According to PET-OMAD-S+D3(BJ) (machine-learned potential), a 2D form of ordered Hf0.5Zr0.5S2 (No. 12) (2-layer) has a cleavage energy of 0.71 J/m2.
At the r2SCAN level, a 2D form of SnCuO2 (No. 99) (2-layer) (remark: doubtful: it includes the strain energy of another functional's geometry) shows a cleavage energy of 0.01 J/m2.